Computed values

* clean (110) surface of molybdenum, reaction Mo(CO)6 → Mo(CO)5* + CO* at a full inhibitor layer of methanethiol (bound by MeSH → CH3S* + ½ H2; 7.8 per nm²), 1.54 nm² periodic slab, gas held at 10 Pa: transition-state theory on r²SCAN+rVV10 (remark: not checked against measurements; from a constrained structure, not a true saddle; with estimated vibrations) Arrhenius activation energy of the reaction from the adsorbed state (250 °C) 1.02 eV, log10 of the prefactor of the reaction from the adsorbed state in s⁻¹ (250 °C) 9.0, log10 of the rate constant of the reaction from the adsorbed state in s⁻¹ (250 °C) -0.9, log10 of the reverse rate constant in s⁻¹ (250 °C) 10.2, log10 of the forward rate per site in s⁻¹, ignoring the reverse reaction (250 °C) -9.8
* OH-functionalized amorphous SiO2 at 4.1 OH/nm², etch step (*O)3Si(OH) + H2O(g) → (*O)2Si(OH)2 + *OH (H2O breaking the Si-O back bond, with a neighbouring group of the surface as the proton's relay), Si center with Si-O distances of 1.59, 1.62, 1.64 and 1.65 Å before reaction, 1.65 Å bond cleaved, 1.45 nm² simulation cell: transition-state theory on RPBE//r²SCAN+rVV10 (remark: r2SCAN+rVV10 missed its lab check on barriers; a higher saddle may lie on the way; one patch of a glass that a learned potential made; one site of one small amorphous model; the surface is metastable, as it has a lower form) log10 of the rate of crossing the barrier in s⁻¹ (from the gas at 1 Torr, per free site, 25 °C) -21.1, log10 of the rate of crossing the barrier in s⁻¹ (from the gas at 1 Torr, per free site, 250 °C) -11.5, log10 of the rate of crossing the barrier in s⁻¹ (from the gas at 1 Torr, per free site, 600 °C) -6.3, log10 of the rate constant of crossing the barrier in s⁻¹ (from the adsorbed state, 25 °C) -15.4, log10 of the rate constant of crossing the barrier in s⁻¹ (from the adsorbed state, 250 °C) -3.8, log10 of the rate constant of crossing the barrier in s⁻¹ (from the adsorbed state, 600 °C) 2.3
* clean m-HfO2(001), surface O atom (bonded to 2 Hf, and to C of the adsorbate; 0.2 Å above the adsorbate-free surface's top heavy atom) beside intact adsorbed acetylacetone (enol), θ = 0.95 nm⁻²: r²SCAN on r²SCAN+rVV10 geometries (remark: the surface is metastable, as it has a lower form; at best metastable, as a reacted form is lower; a bond of the surface opens) Bader charge of O (ground state) -1.24 e, Bader charge of O (with the core hole, counting its charge) -0.74 e
* Al7ScN8 (space group Cm), iron dopant on a scandium site (FeSc), alloy with ordered site occupancies: r²SCAN with HSE06 band edges (remark: a charge may not be stable; the carriers may be the host's own; this method missed its lab check) highest stable charge 3 e